Calculated properties

| Formula | Symmetry | Case | Functional | Remark | Result |
|---|---|---|---|---|---|
| Ru_i in a-C:H with 36 at.% H | - | in charge state +2, E<sub>F</sub> = (E<sub>VBM</sub> + E<sub>CBM</sub>)/2, averaged over the most favourable site per cell | HSE06 on r²SCAN geometries | not checked against measurements; the glass is a bond-switching model | incorporation energy relative to an isolated Ru atom 0.08 eV |
| extra antimony atom in fluorosilicate glass (SiOF) with F content of 7% | - | in charge state +3, E<sub>F</sub> = (E<sub>VBM</sub> + E<sub>CBM</sub>)/2, averaged over the most favourable site per cell | DD-PBE0 on r²SCAN geometries | not checked against measurements; the glass is a bond-switching model | incorporation energy relative to an isolated Sb atom 4.06 eV |
| Mo interstitial in hydrogenated amorphous silicon carbonitride (a-SiCN:H, 39 at.% H) | - | charge state 0, averaged over the lowest-energy site in each cell | r²SCAN+rVV10 on r²SCAN geometries | not checked against measurements; the glass is a bond-switching model | E<sub>sol</sub> (ref. bulk Mo) 2.81 eV; incorporation energy relative to an isolated Mo atom -3.17 eV |
| Ti<sub>2</sub>AlN | P6<sub>3</sub>/mmc | W<sub>i</sub> center | DFT (r2SCAN) | not checked against measurements; a lower, disordered structure isn't counted | dissolution energy of W, referenced to bulk W 3.78 eV |
| Al | Fm-3m | N bound to a monovacancy, vacancy creation plus N insertion beside 4 Al, NH<sub>3</sub> dissociating to supply N and give off H<sub>2</sub> | RPBE on rescaled r²SCAN geometries | not checked against measurements; a site further from the vacancy may bind it more | solution energy without ZPE correction 1.08 eV; solution energy with zero-point vibrational energy (ZPVE) evaluated at the r2SCAN level 0.68 eV |
| VN | P-6m2 | Cu<sub>N</sub> center | PBEsol on r²SCAN geometries | not checked against measurements | E<sub>sol</sub>(Cu) vs. bulk Cu and N<sub>2</sub> 8.86 eV |
| Ta<sub>2</sub>C | P-3m1 | Ag<sub>C</sub> center, element-rich limits at μ<sub>i</sub> = μ<sub>i</sub>(pure element) or where a vacancy formation energy reaches zero, other compounds neglected | RPBE on r²SCAN geometries | not checked against measurements | defect formation energy of dissolved Ag, Ta-rich chemical potentials, bulk Ag reference 6.84 eV; defect formation energy of dissolved Ag, C-rich chemical potentials, bulk Ag reference 8.82 eV |
| TaN | P-62m | F trapped at a vacancy of Ta, the lowest of the inequivalent Ta sites, F next to 3 Ta and 6 N, including the vacancy's formation, F taken from HF with release of H2, removed Ta referred to the pure element | PBEsol on rescaled r²SCAN geometries | not checked against measurements | solution energy without ZPE correction 3.41 eV; solution energy with zero-point vibrational energy (ZPVE) evaluated at the r2SCAN level 3.38 eV |
| one additional Sn atom in an amorphous SiOₓ network with x = 1.5 | - | in charge state +1, E<sub>F</sub> = (E<sub>VBM</sub> + E<sub>CBM</sub>)/2, averaged over the most favourable site per cell | PBEsol on r²SCAN geometries | not checked against measurements; the glass is a bond-switching model | E<sub>sol</sub> (ref. bulk Sn) 2.80 eV; incorporation energy relative to an isolated Sn atom -0.77 eV |
| Ru | P6<sub>3</sub>/mmc | Hf<sub>Ru</sub> center | RPBE on r²SCAN geometries | not checked against measurements | dissolution energy of Hf, referenced to bulk Hf -0.57 eV |
| a-Si:H supercell of composition H<sub>12</sub>Si<sub>108</sub> (hydrogen atomic fraction 10%) | - | one NH3 molecule, most stable site in a single supercell, center 2.58 Å from the nearest unperturbed host atom, shortest guest–host distance d(H–H) = 1.88 Å | r²SCAN+rVV10 | not checked against measurements; a learned potential made the glass; bonds of the glass change | solution energy (relative to the free gas, negative if bound) -1.16 eV; ZPE correction to E<sub>sol</sub> 0.12 eV |
| SiO<sub>2</sub> glass | - | one NO molecule, at the minimum-energy site of one simulation cell, centre 3.02 Å from the closest atom of the guest-free glass, closest contact N···O = 2.86 Å | r²SCAN+rVV10 | not checked against measurements; a learned potential made the glass; the search can miss sites where the gas takes an electron or reacts | solution energy (relative to the free gas, negative if bound) -0.36 eV; ZPE correction to E<sub>sol</sub> 0.03 eV |